α-Al2O3 (space group R-3c), La on Al's site next to Si on Al's site, charge 0, spin 1/2, about C1 symmetry, nucleus: Al with 6 O at 1.71 to 2.05 Å, 3.91 Å from the atom with the most spin by r2SCAN on HSE06 geometries (remark: this charge is never the stable one) => ²⁷Al quadrupolar coupling constant -13.8 MHz, Voronoi spin population of the atom 0.010 electrons
w-aluminium nitride, Fe_Al defect, charge -1, spin 2, about Cs symmetry, nucleus: Al with 4 N at 1.84 to 1.91 Å, 3.11 Å from the atom with the most spin, mean of 2 alike by PBEsol on HSE06 geometries (remark: not a gapped ground state in this method) => ²⁷Al quadrupolar coupling constant -4.23 MHz, Voronoi spin population of the atom 0.013 electrons